Calculated properties

* LiScPdGe (F-43m): PBEsol+DMFT maximum dynamically screened moment of a d shell in the paramagnetic state 0.000 μB, maximum equal-time d-shell moment 0.767 μB
* RuIrO4 (Cmmm), +1% uniaxial strain along [010]: GGA-PBEsol near-Fermi-level density of states (DOS, window half-width ≈ 0.2 eV) 0.476 states/eV per atom, energy relative to the unstrained structure 1.277 meV/atom, uniaxial tensile stress (negative in compression) 4.312 GPa
* C6H6Te6 (P2_1/c): HSE06+D3(BJ) electron effective mass 2.03 m₀
* BaAs2O6 (C2/c), -0.75% uniaxial strain along [001]: GGA-PBEsol electron effective mass 0.47 m₀